Calculated properties

r2SCAN+U+rVV10 run on CuFeBr₄ (P-42c) finished: largest altermagnetic splitting between spin-up and spin-down bands = 0.17 eV, average altermagnetic (AM) splitting of opposite-spin bands = 0.036 eV, altermagnetic (AM) stabilisation energy ΔE = min(E_non-AM) − min(EAM) = 3.2 meV per magnetic atom
r2SCAN+U run on Co2(AsO4)(OH) (Pnnm) finished: largest altermagnetic splitting between spin-up and spin-down bands = 0.07 eV, average altermagnetic (AM) splitting of opposite-spin bands = 0.008 eV, altermagnetic (AM) stabilisation energy ΔE = min(E_non-AM) − min(EAM) = 1.4 meV per magnetic atom
r2SCAN+U run on NiRhVO₅ (C2/c) finished: largest altermagnetic splitting between spin-up and spin-down bands = 0.29 eV, average altermagnetic (AM) splitting of opposite-spin bands = 0.050 eV, altermagnetic (AM) stabilisation energy ΔE = min(E_non-AM) − min(EAM) = 1.2 meV per magnetic atom
r2SCAN run on LiMn₂CuAs₂ (P4₂22) finished: largest altermagnetic splitting between spin-up and spin-down bands = 0.42 eV, average altermagnetic (AM) splitting of opposite-spin bands = 0.069 eV, altermagnetic (AM) stabilisation energy ΔE = min(E_non-AM) − min(EAM) = 19.1 meV per magnetic atom
r2SCAN+U run on WIBr₂ (Cc) finished: largest altermagnetic splitting between spin-up and spin-down bands = 0.16 eV, average altermagnetic (AM) splitting of opposite-spin bands = 0.030 eV, altermagnetic (AM) stabilisation energy ΔE = min(E_non-AM) − min(EAM) = 8.0 meV per magnetic atom
r2SCAN+U run on FeO(OH) (P21/c) finished: largest altermagnetic splitting between spin-up and spin-down bands = 0.29 eV, average altermagnetic (AM) splitting of opposite-spin bands = 0.066 eV, altermagnetic (AM) stabilisation energy ΔE = min(E_non-AM) − min(EAM) = 17.1 meV per magnetic atom
r2SCAN+U run on Mn₂FeBr₃Cl₃ (Pmn2₁) finished: largest altermagnetic splitting between spin-up and spin-down bands = 0.20 eV, average altermagnetic (AM) splitting of opposite-spin bands = 0.049 eV, altermagnetic (AM) stabilisation energy ΔE = min(E_non-AM) − min(EAM) = 9.3 meV per magnetic atom
r2SCAN run on NaMn2SbTe (I41md) finished: largest altermagnetic splitting between spin-up and spin-down bands = 0.58 eV, average altermagnetic (AM) splitting of opposite-spin bands = 0.225 eV, altermagnetic (AM) stabilisation energy ΔE = min(E_non-AM) − min(EAM) = 0.9 meV per magnetic atom
r2SCAN+U run on CdNi₂F₇ (C2/c) finished: largest altermagnetic splitting between spin-up and spin-down bands = 0.21 eV, average altermagnetic (AM) splitting of opposite-spin bands = 0.037 eV, altermagnetic (AM) stabilisation energy ΔE = min(E_non-AM) − min(EAM) = 5.4 meV per magnetic atom
r2SCAN+U run on NiO (P6₃/mmc) finished: largest altermagnetic splitting between spin-up and spin-down bands = 0.15 eV, altermagnetic (AM) stabilisation energy ΔE = min(E_non-AM) − min(EAM) = 11.2 meV per magnetic atom
r2SCAN+rVV10 run on beta-CsCoO₂ finished: largest altermagnetic splitting between spin-up and spin-down bands = 0.01 eV, average altermagnetic (AM) splitting of opposite-spin bands = 0.002 eV, altermagnetic (AM) stabilisation energy ΔE = min(E_non-AM) − min(EAM) = 0.0 meV per magnetic atom
r2SCAN+U+rVV10 run on KMnCl₃ (Pnma) finished: largest altermagnetic splitting between spin-up and spin-down bands = 0.04 eV, average altermagnetic (AM) splitting of opposite-spin bands = 0.006 eV, altermagnetic (AM) stabilisation energy ΔE = min(E_non-AM) − min(EAM) = 5.0 meV per magnetic atom
r2SCAN run on FeS (P321) finished: largest altermagnetic splitting between spin-up and spin-down bands = 0.60 eV, average altermagnetic (AM) splitting of opposite-spin bands = 0.059 eV, altermagnetic (AM) stabilisation energy ΔE = min(E_non-AM) − min(EAM) = 68.0 meV per magnetic atom
r2SCAN run on NaCrF₃ (Pnma) finished: largest altermagnetic splitting between spin-up and spin-down bands = 0.01 eV, average altermagnetic (AM) splitting of opposite-spin bands = 0.001 eV, altermagnetic (AM) stabilisation energy ΔE = min(E_non-AM) − min(EAM) = 2.2 meV per magnetic atom
r2SCAN+U run on Fe₂SiO₄F (C2/c) finished: largest altermagnetic splitting between spin-up and spin-down bands = 0.72 eV, average altermagnetic (AM) splitting of opposite-spin bands = 0.260 eV, altermagnetic (AM) stabilisation energy ΔE = min(E_non-AM) − min(EAM) = 8.4 meV per magnetic atom
r2SCAN+U+rVV10 run on TiWBr₆ (P4₂/m) finished: largest altermagnetic splitting between spin-up and spin-down bands = 0.42 eV, average altermagnetic (AM) splitting of opposite-spin bands = 0.126 eV, altermagnetic (AM) stabilisation energy ΔE = min(E_non-AM) − min(EAM) = 0.1 meV per magnetic atom